Computed values

crystal  symmetry  system  method  remark  result
clean Cu(111) surface  -  reaction Hf(OtBu)4 → Hf(OtBu)3* + OtBu* (Hf(OtBu)4 = tetrakis(tert-butoxo)hafnium) at a full inhibitor layer of butanethiol (bound by BuSH → C4H9S* + ½ H2; 6.1 per nm²), less one molecule per cell,, 1.48 nm² supercell, gas pressure 10 Pa  transition-state theory on rev-vdW-DF2//r2SCAN+rVV10  not checked against measurements; a surface atom is drawn up, over an unknown barrier; from a constrained structure, not a true saddle; with estimated vibrations  log10 of the rate constant from the adsorbed state in s⁻¹ at 250 °C -30.8
zinc-blende aluminum phosphide  F4̄3m  Wᵢ, chemical potentials referenced to the elemental phases  r2SCAN with HSE06 band edges  a lower state may be missing; not checked against measurements  formation energy with the Fermi level at midgap 3.86 eV; ground-state defect charge for EF − EV = Eg/2 1 e
Σ3 (111) symmetric tilt grain boundary about the [11̄0] axis in CsCl-type RuAl, with Cu substituting for Al  -  1.62 solutes per nm² of boundary  RPBE  not checked against measurements  most-stable-site segregation energy, bulk RuAl same-site reference, negative when bound -0.60 eV
Al:ZrO₂ in the antipolar Pbca phase, 6.25 cation% Al, with compensating V_O on 1.56% of O sites  -  +2% biaxial strain relative to the polar phase's (001) plane, lowest-energy orientation for this phase, one Zr₃₀Al₂O₆₃ SQS cell  r2SCAN+rVV10  -  V per cation 34.04 Å^3; (σxx + σyy)/2 with z along the plane normal, tensile positive 7.3 GPa
surface reaction cyclo[C(CHCH₂)CHCHCHCH](ads) → cyclo[C(CHCH)CHCHCHCH](ads) + H(ads) on Ni(111)  -  -  r2SCAN+rVV10//rev-vdW-DF2  the same calculation in rev-vdW-DF2 missed its lab check  forward activation barrier from the adsorbed reactant 0.65 eV
few-layer WSe₂ (5 layers, stacked AbA CaC AbA CaC AbA)  -  sites labeled bottom to top, uppercase for anions and lowercase for cations  HSE06-D3(BJ) on r2SCAN+rVV10 geometries  not checked against measurements  potential step (top vacuum minus bottom vacuum) 0.0 mV; perpendicular 2D polarization P⊥ (positive from bottom to top) 0.000 pC/m
amorphous In-Ga-Zn oxide (In:Ga:Zn = 5:1:6)  -  In atom (with a share of the trapped electrons; neighbours O at 2.16, 2.19 and 2.21 Å; nearest metal Zn at 2.64 Å; 3.49 Å from the defect) at interstitial H (charge -1; as a hydroxyl; nearest metals Zn at 2.4 Å, Zn at 2.5 Å, Zn at 2.5 Å, Ga at 2.7 Å and In at 2.8 Å)  HSE06 on r2SCAN geometries  such values missed their lab check, which had only other elements; a learned potential made the glass; it may ionize in a larger cell; metals trap two of the electrons, and in HSE06 such forms are almost never as stable as charge +1; includes a lasting rearrangement of the glass  C_Q(¹¹⁵In) -245 MHz; electric field gradient asymmetry parameter 0.56
gas-phase reaction SnCl3(OH) → SnCl3 + OH  -  -  a collision-limit estimate on PBE0-D3(BJ)  not checked against measurements  upper bound on log10(k∞/s⁻¹) at 200 °C -20.1; upper bound on log10(k∞/s⁻¹) at 300 °C -13.6; upper bound on log10(k∞/s⁻¹) at 400 °C -9.1
amorphous HfO2 with 6.7 OH per nm²  -  reaction O-H* + HfI4 → O-HfI3* + HI at a full inhibitor layer of bis(dimethylamino)dimethylsilane (bound by SiMe2(NMe2)2 + H* → SiC4H12N* + C2H7N; 1.7 per nm²), 1.19 nm² cell, gas at 10 Pa  transition-state theory on r2SCAN+rVV10  not checked against measurements; includes a rearrangement of the surface; one patch of a glass that a learned potential made; other bonds change too; with estimated vibrations  activation energy from the local Arrhenius slope for gaseous product desorption at 250 °C 0.37 eV; log10(ν_des / s⁻¹) of the gaseous product at 250 °C 15.5; log10 k in s⁻¹ for the product desorption step at 250 °C 11.9
gas-phase ion-pair formation e⁻ + W(O)Me → WMe⁺ + O⁻ + e⁻  -  -  r2SCAN-D4//ωB97X-D3(BJ)  not checked against measurements  thermochemical onset at 0 K 13.29 eV
isolated system of one neutral chromium atom and one neutral iodine atom  -  energies in the center-of-mass system, collision at zero impact parameter, lowest state found  scalar-relativistic CCSD(T)  not checked against measurements  closest-approach distance at 1000 eV 0.617 Å
C15b SnCu₄Mg  -  cell and coordinates from the r²SCAN meta-GGA  HSE06 + Boltzmann transport with a constant mean free path  not checked against measurements  transverse orbital magnetoresistance Δρ/ρ at Bλ = 100 T nm (averaged over three axes) 1.3 %; transverse orbital magnetoresistance Δρ/ρ at Bλ = 1000 T nm (averaged over three axes) 63 %; longitudinal orbital magnetoresistance Δρ/ρ at Bℓ = 100 T nm, averaged over three axes 0.43 %; longitudinal orbital magnetoresistance Δρ/ρ at Bℓ = 1000 T nm, averaged over three axes 11 %
non-crystalline Ga-Zn oxide of metal composition Ga:Zn = 1:1  -  Zn atom (bonded to 4 O; 3.55 Å from the defect) at an O vacancy holding two H (charge 0; as two H on metals; the missing O was bonded to 2 Ga and 1 Zn; nearest metals Ga at 1.8 Å, Zn at 1.9 Å, Ga at 2.2 Å, Zn at 3.2 Å and Ga at 3.2 Å)  LAK on r2SCAN geometries  such values missed their lab check; a learned potential made the glass  C_Q(⁶⁷Zn) 17.2 MHz
clean Si(001)-(2×1) with rebonded SB steps  -  reaction SiHCl3(g) → SiCl3* + H* (dissociative adsorption) at the two atoms of the upper terrace's last dimer (bare Si and bare Si), 4.73 nm² supercell  r2SCAN+rVV10  the steps were kept buckled, though a level form with spins is lower in some methods  length of the newly formed Si-Si bond in the product 2.32 Å; new H-Si bond length in the product 1.49 Å
low-density non-crystalline InGaZnO₄ (mass density 4.75 g/cm³)  -  O atom (bonded to 2 In, 1 Ga and 1 Zn; 2.56 Å from the defect) at interstitial H (charge +1; as a hydroxyl; nearest metals In at 2.5 Å, In at 2.5 Å, Zn at 2.6 Å, In at 2.7 Å and In at 2.7 Å)  DFT-r2SCAN  such values missed their lab check; a learned potential made the glass  electric quadrupole coupling constant C_Q of the O-17 nucleus 3.52 MHz; electric field gradient asymmetry parameter 0.10
isolated system of one neutral gallium atom and one neutral strontium atom  -  lowest-energy state found, separate α and β spatial orbitals  scalar-relativistic Hartree-Fock  unlike r2SCAN's  2M_S at R = 0.5 Å 3; 2M_S at R = 0.6 Å 5; 2M_S at R = 0.9 Å 3; 2M_S at R = 1.2 Å 3; 2M_S at R = 1.3 Å 3; 2M_S at R = 1.4 Å 3
SiH₂CH₂CHCH₂* dissociation into CH₂CHCH₂* and SiH₂* on the Co/Si-terminated CoSi₂(110) surface  -  -  RPBE//rev-vdW-DF2  the barrier may be too low, as DFT didn't follow the whole path; a much lower path may exist  forward activation barrier from the adsorbed reactant 1.00 eV
addition channel of the gas-phase MoO₂F₂ + CH₄ reaction leading to Mo(CH₃O)(OH)F₂  -  -  PW6B95-D3(BJ) on a saddle from the learned potential OrbMol-v2  not checked against measurements; DFT didn't confirm this saddle  Eel(TS) − ΣE_el(isolated reactants) for the singlet path 315.8 kJ/mol
surface reaction MoO₂I₂(ads) + Si(CH₃)₃(ads) → MoO₂I(ads) + SiI(CH₃)₃(ads) on Mo(110)  -  -  harmonic transition-state theory on r2SCAN+rVV10//rev-vdW-DF2  the same calculation in rev-vdW-DF2 missed its lab check on barriers; a bond is so stretched that an adsorbate may be little more than its pieces  log10 kb (s⁻¹ per site, unit coverages) at 300 °C 4.8
near-interface W_Ga plus F in an a-Al₂O₃/a-InGaZnO₄ stack  -  0.5 Å into the a-InGaZnO₄ from interface 1  DFT-HSE06  one site in one model; includes a wider rearrangement of the stack; not checked against measurements  ΔE_pass relative to F₂ molecules, EF at mid-gap of a-InGaZnO₄ (negative = exothermic) -1.89 eV; passivation energy relative to HF less 1/2 H₂, EF at midgap of amorphous InGaZnO₄ (negative if exothermic) 1.01 eV
isolated system of one neutral antimony atom and one neutral tellurium atom  -  pair energy minus the sum of the isolated-atom energies, lowest state found  scalar-relativistic PBE0  not checked against measurements  pair potential V(r) at r = 0.8 Å 763.0 eV; pair potential V(r) at r = 0.9 Å 486.1 eV; pair potential V(r) at r = 1 Å 308.9 eV; pair potential V(r) at r = 1.1 Å 198.7 eV; pair potential V(r) at r = 1.2 Å 130.1 eV; pair potential V(r) at r = 1.3 Å 86.66 eV
isolated system of one neutral iron atom and one neutral tellurium atom  -  energies in the center-of-mass system, collision at zero impact parameter, lowest state found  scalar-relativistic PBE0  not checked against measurements  closest-approach distance at 1000 eV 0.618 Å; closest-approach distance at 3000 eV 0.444 Å
ZrO₂ in the antipolar Pbca structure with a cation-site Te doping level of 6.25%  -  cell and ions relaxed to zero stress, single Zr₃₀Te₂O₆₄ SQS cell  DFT-r2SCAN  not checked against measurements  calculated energy gap (counting any defect levels) 3.37 eV
3C-silicon carbide  -  V_C-V_C complex, 3C polytype, charge +1, spin 1/2, about Cs symmetry, nucleus: Si with 2 C at 2.02 Å and 3 Si at 2.38 to 2.63 Å, 2.63 Å from the atom with the most spin  DFT-HSE06  the isotropic part lacks core polarization  smallest-magnitude principal value of the ²⁹Si hyperfine tensor 83.0 MHz; median-magnitude eigenvalue of A(²⁹Si) 103 MHz; ²⁹Si HF tensor principal value Aii (largest in magnitude) 115 MHz
alpha-quartz silica  P3₂21  P_O, N↑ − N↓ equivalent to 1 μB at q = +2 and 2 μB at q = +1, higher-lying local minimum at q = +2  DFT-r2SCAN  it has rearranged away from the named sites; the spin is unsure; a lower electronic state was found; such energies were too low in their lab check  vertical emission energy for radiative capture of an electron by the defect in charge state +2 3.18 eV; vertical valence-band-to-defect transition energy, initial charge +2 3.42 eV
Si3N4  -  recoiling N atom, β-Si3N4 structure, off the threefold axes, bonded to 3 Si, 182-atom cell at 0 K, kicked about 3° off [0001], 34° from pointing at a bonded neighbour, on a line that passes 0.1 Å from the N atom 2.9 Å ahead, one trajectory after a recoil of 20.6 eV  PBEsol on r2SCAN geometries  not checked against measurements  trajectory maximum of E_pot − E_pot(perfect crystal) 15.54 eV
gas-phase electron–ClF₃ collision process yielding the ClF₂⁺ fragment ion, a neutral F atom and 2 free electrons  -  -  CCSD(T)//ωB97X-D3(BJ)  not checked against measurements  thermochemical onset at 0 K 12.67 eV
ruthenium monosilicide  Pm3̄m  decohesion between adjacent (100) planes, stepped fracture surface, lateral cell size 4.12 Å by 4.12 Å  r2SCAN+rVV10 on r2SCAN geometries  not checked against measurements; r2SCAN probably overstates the clean faces' magnetism  relaxed work of separation W_sep for the lowest-energy structure found with r2SCAN (both surfaces combined) 4.42 J m-2
gaseous TaCl5  -  10 Pa diluted in 100 Pa N₂  unimolecular rate theory on ωB97M(2)//PBE0-D3(BJ)  the same calculation in ωB97M-V missed its lab check on main-group rates  log10 of the upper limit to the total single-step unimolecular decomposition rate in s⁻¹ at 100 °C -31.6; log10 of the upper limit to the total single-step unimolecular decomposition rate in s⁻¹ at 200 °C -21.3; log10 of the upper limit to the total single-step unimolecular decomposition rate in s⁻¹ at 300 °C -14.5; log10 of the upper limit to the total single-step unimolecular decomposition rate in s⁻¹ at 400 °C -9.9; minimum possible temperature for the overall single-step unimolecular decomposition rate to reach 0.01 s⁻¹ 720 °C
Be-substituted wurtzite ZnO (33.3% cation-site substitution)  -  zero stress, single Zn₃₂Be₁₆O₄₈ SQS, homogeneous polarization switching via the nonpolar h-BN-like phase  HSE06 on r2SCAN+rVV10 geometries  -  calculated energy gap (at the transition state) 3.63 eV
Ge  Fd-3m  ordered alloy with Sn on 1 of 2 Ge sites, neutral GeSn cell of symmetry F-43m, in tension along [111], other stresses relaxed  DFT-r2SCAN  -  strain energy at 1% tensile strain 1.0 meV atom⁻¹; strain energy at 2.5% tensile strain 5.9 meV atom⁻¹; strain energy at 5% tensile strain 22.3 meV atom⁻¹; strain energy at 7.5% tensile strain 48.0 meV atom⁻¹; strain energy at 10% tensile strain 81.4 meV atom⁻¹; strain energy at 12.5% tensile strain 121.6 meV atom⁻¹
a-Al₂O₃ (7.2 F/nm²)  -  surface Al atom (bonded to F and 4 O, and to F of the adsorbate; 3.4 Å below the adsorbate-free surface's top heavy atom) beside reacted SiF4 (split into F3Si (on Al, F and O) and F (on Al)), adsorption density 0.90 nm⁻²  PBEsol ΔSCF on r2SCAN+rVV10 geometries  its lab check passed, but had no case like this; one small patch, and a learned potential made the glass; the surface is metastable, as it has a lower form; other products may be lower  Al 2p3/2 binding energy shift relative to the substrate peak 0.40 eV